Simulation summary

Compound  Symmetry  System  Theory  Remark  Energy per atom relative to the bulk crystal at 0 K [eV per atom]  Excess energy per unit nominal surface area at 0 K [J/m2]
cobalt  Fm-3m, cubic  unsupported nanowire of diameter 0.56 nm with its axis along [111], made, 14 atoms per period  RPBE on rescaled PBEsol geometries  not checked against measurements  1.153  2.35
aluminum  Fm-3m, cubic  free-standing (100) slab, 0.4 nm thick,, 2 monolayers  r²SCAN  not checked against measurements  0.566  1.14